Calculated properties

PBE0-D3(BJ) on r2SCAN+rVV10 geometries run on SiOCN (amorphous, 11 at% H, model formula Si40O40N18C10H14), reaction Si-C + HBr → Si-Br + H-C of one molecule with one Si-C bond, one typical site, d(Si–C) = 1.86 Å, ∠Si–C–X = 109°, 110° and 112° to this bond, attacked Si coordination 2 O + 1 N + 1 C, leaving C coordination 2 H + 2 Si (remark: the same calculation in r2SCAN+rVV10 missed its lab check on reaction energies; the glass is a bond-switching model) finished: energy of the product minus that of the free molecule plus the empty glass = -0.12 eV
TASK on r2SCAN+rVV10 geometries run on HfS2 (P-3m1) with 11.1% of the Hf sites occupied by Ta (1.7×10²¹ cm⁻³), non-SOC calculation, bulk layered phase, ordered array of charge-neutral dopants, undoped lattice constants from r2SCAN+rVV10 (remark: not checked against measurements; its carriers are neither clearly free nor bound) finished: band center of the minority-spin Ta d impurity band in the conduction band relative to E_VBM = 2.58 eV, minimum energy of the minority-spin Ta d band within the conduction band, measured from the valence-band edge = 1.99 eV, top of the minority-spin Ta d level in the conduction band above the valence band edge = 3.45 eV, occupancy of the minority-spin Ta d resonance in the conduction band = 0.0 %, percentage of the minority-spin Ta d level in the conduction band residing on the Ta atom = 34 %
DFT-PBEsol run on Si0.5Ge0.5(100), with OH on each dimer's Si and H on its Ge, on alternate sides of the row, band of the bend of GeH bonded to Ge and two Si (2 modes per cell) at the reacting site before the step O-H* + SiMe3(NMe2) → O-SiMe3* + HNMe2, supercell cross-section 1.2 nm² (remark: one random arrangement of the alloy) finished: intensity-weighted band centre (harmonic) = 535 cm-1
r2SCAN on HSE06 geometries run on 4H-SiC, substitutional vanadium impurity at the Si site neighboring a Si monovacancy, 4H polytype, charge -2, spin 1/2, on the hexagonal site of Si and the quasi-cubic site of Si, about C1 symmetry, nucleus: Si with 4 C at 1.82 to 1.91 Å, 1.82 Å from the atom with the most spin (remark: the ground state is unsure; the isotropic part lacks core polarization) finished: A_iso(²⁹Si) = 27.0 MHz, b(²⁹Si) (A∥ = a + 2b) = 0.69 MHz
HSE06 on r2SCAN geometries run on a-InGaZnO (In:Ga:Zn = 3:2:1), O atom (of a hydroxyl; neighbours Ga at 1.97 Å (which has 5 O), In at 2.22 Å (6 O), In at 2.36 Å (6 O); H at 1.007 Å; 1.01 Å from the defect) at interstitial H (charge -1; as a hydroxyl; nearest metals Ga at 2.4 Å, In at 2.7 Å, Ga at 2.8 Å, Ga at 3.0 Å and Ga at 3.0 Å) (remark: such values missed their lab check; a learned potential made the glass; metals trap two of the electrons, and in HSE06 such forms are almost never as stable as charge +1; the sign means little, as η is near 1) finished: C_Q(¹⁷O) = 4.44 MHz, electric-field-gradient (EFG) asymmetry η = 0.78
LAK with a full core hole on r2SCAN geometries run on a-InGaZnO (In:Ga:Zn = 2:1:1), O atom (neighbours Ga at 1.80 Å (which has 4 O), In at 2.09 Å (6 O), In at 2.19 Å (5 O)), undefected host, quenched structure no. 7, broadening width 1 eV, energies corrected to reproduce the experimental peak in ZnO (remark: such values missed their lab check; a learned potential made the glass) finished: photon energy at which the O K-edge absorption cross section first reaches 0.25 Mb = 532.07 eV, absorption-weighted mean photon energy ⟨E⟩ at the O K edge from 528 to 548 eV = 538.54 eV, E_peak (O K-edge XAS, peak 1 of 3) = 533.7 eV, O K-edge XAS peak position (peak 2 of 3) = 537.0 eV, hν at O K-edge XAS peak 3 of 3 = 540.5 eV
rev-vdW-DF2 run on CH3OH adsorbate on the Si-terminated (021) surface of ZrSi2 (axis setting c < a < b) (remark: this method missed its lab check on binding energies) finished: harmonic Gibbs free energy of adsorption at 10 Pa and 200 °C = 0.44 eV, harmonic Gibbs free energy of adsorption at 10 Pa and 300 °C = 0.68 eV, harmonic Gibbs free energy of adsorption at 10 Pa and 400 °C = 0.91 eV
a mean-field microkinetic model on r2SCAN+rVV10//rev-vdW-DF2 (worse than guessing on published processes) run on thermal atomic layer deposition of TiSi2 on the Si-terminated C49-TiSi2(021) surface, indexed with a < c < b, from Ti(C6H6)2, followed by SiCl4 and then H2, doses: 10 Pa for 2 s then 100 Pa for 10 s then 100 Pa for 10 s, with 5 s purges (remark: this model missed its lab check; growth from the precursor alone may be false; the model has no sink for the precursor's carbon, so any that stays limits growth; no growth of TiSi2, with solid C favoured; that may be false, as this functional puts deposition too far uphill; the lack of growth may be false, as a ligand can't leave in the model) finished: net Si deposition per ALD cycle at 200 °C = 0.00 atoms/nm², net Ti deposition per ALD cycle at 200 °C = 0.00 atoms/nm²
transition-state theory on r2SCAN+rVV10 run on clean (110)-oriented GaAs surface, reaction Ga(CH3)3(g) → Ga(CH3)2* + CH3* (dissociative adsorption; Ga(CH3)2 goes to the Sb atom and CH3 to the Ga atom) at two bonded surface atoms (bare Ga and bare Sb), periodic surface cell, 1.35 nm² (remark: this method missed its lab check on barriers) finished: log₁₀ of the rate of crossing the barrier from the gas, per free site, in s⁻¹, at p = 1 Torr and T = 400 °C = 3.7, log₁₀ of the rate of crossing the barrier from the gas, per free site, in s⁻¹, at p = 1 Torr and T = 550 °C = 3.0, log₁₀ of the rate of crossing the barrier from the gas, per free site, in s⁻¹, at p = 1 Torr and T = 700 °C = 2.5, log10[k(400 °C)/s⁻¹], starting from the adsorbed state = 10.9, log10[k(550 °C)/s⁻¹], starting from the adsorbed state = 11.2, log10[k(700 °C)/s⁻¹], starting from the adsorbed state = 11.4
TASK run on near-interfacial Ge_i defect in a heterostructure of HfO2/SiO2 on Si0.75Ge0.25(001) epitaxially strained to Si, 1.4 Å into the amorphous SiO2 from interface 4, the lower (001) face of Si0.75Ge0.25 against SiO2, bonded to 3 O at charge +2, bonded to 1 H + 1 O + 2 Si at charge 0 (remark: one site in one model; shallow levels aren't counted; the defect moves or rebonds away from this site) finished: charge state stable throughout the band gap of Si0.75Ge0.25 = 0.00 e
DFT-r2SCAN run on amorphous InGaZnO4 (a-InGaZnO4), Ga atom (bonded to 4 O; 3.87 Å from the defect) at an O vacancy with one H 2.1 Å away (charge -1; as H on metal; the missing O was bonded to 1 Ga and 2 Zn; the metals nearest to the vacant site are Zn at 1.4 Å, Ga at 1.6 Å, Zn at 2.8 Å, Zn at 3.4 Å and Zn at 3.6 Å) (remark: such values missed their lab check; a learned potential made the glass; metals trap two of the electrons, and in HSE06 such forms are almost never as stable as charge +1) finished: ⁷¹Ga C_Q = -12.3 MHz, electric-field-gradient (EFG) asymmetry η = 0.78
HSE06 on r2SCAN geometries run on a-InGaZnO (In:Ga:Zn = 4:1:1), O atom (bonded to 4 In at 2.14 to 2.28 Å), sample 7, generated by quenching, no defect introduced (remark: such values missed their lab check; a learned potential made the glass) finished: C_Q(¹⁷O) = -2.40 MHz
DFT-HSE06 run on cubic Y2O3, substitutional Hf impurity at the Y site neighboring a H interstitial defect, charge +1, spin 1/2, on the Y site with 6 O at a mean 2.28 Å, about C1 symmetry, nucleus: O with 4 Y at 2.27 to 2.33 Å and 1 H at 2.38 Å, 2.38 Å from the atom with the most spin (remark: this charge is never the stable one) finished: isotropic part of the ¹⁷O hyperfine tensor = -23.1 MHz, ¹⁷O dipolar hyperfine coupling T (A∥ = a_iso + 2T) = -15.3 MHz, ¹⁷O C_Q = -1.37 MHz, EFG asymmetry (V_xx − V_yy)/V_zz = 0.58, Voronoi spin population of the atom = 0.089 electrons, PAW-sphere s spin population of the atom = 0.003 electrons
r2SCAN+rVV10 run on bare Si(111), with adatoms and rest atoms (2×2), etch step SF6(g) → 2 F (each on 1 Si) + SF4 (near the surface, with no covalent bond to it), with the surface's Si-Si parted (SF6 breaking its S-F bond), 1.54 nm² cell (remark: not checked against measurements) finished: intrinsic activation energy (relative to the adsorbed reactant) = 0.64 eV, saddle-point energy relative to the separated reactants = 0.37 eV, transition-state energy relative to the final state, E_TS − E_FS = 4.68 eV, highest overall barrier between any state and a later state on the energy profile = 0.64 eV
HISS run on α-quartz SiO2 in P3_221, substitutional Ag impurity at the Si site, total spin moment of 1 μB in the -2 charge state and 0 μB in the -3 charge state, with a metastable structure in the -2 charge state (remark: an unsure charge correction; such values missed their lab check) finished: vertical luminescence energy for conduction-band electron capture, initial defect charge -2 = 0.77 eV, vertical optical ionization energy, electron to the conduction band, initial charge state -3 = 4.02 eV, vertical emission energy for recombination of a valence band hole with the defect in charge state -3 = 4.95 eV, vertical excitation energy from the VBM to the defect level, initial charge state -2 = 8.20 eV
transition-state theory with Eckart tunneling on r2SCAN-D4//ωB97X-D3(BJ) run on gas-phase oxidative addition Ru(Me-amd)2(CO) + HI → RuH(Me-amd)2I(CO), Me-amd: N,N'-dimethylacetamidinate (remark: the same calculation in ωB97M-V missed its lab check on rates; in ωB97M-V at 300 °C it's limited by collisions, so only an upper bound; overstated, as the saddle lies below the reactants; may be far slower at low pressure) finished: log10(k_∞/cm³ molecule⁻¹ s⁻¹) at 100 °C = -9.6, log10(k_∞/cm³ molecule⁻¹ s⁻¹) at 200 °C = -9.6, log10(k_∞/cm³ molecule⁻¹ s⁻¹) at 300 °C = -9.5, log10(k_∞/cm³ molecule⁻¹ s⁻¹) at 400 °C = -9.6